First-principles data

With hybrid DFT (HSE06), we obtain for FeO$_{24}$P$_{6}$Ti$_{3}$V$_{2}$ (R3, No. 146) a calculated E$_{g}$^dir of 1.10 eV.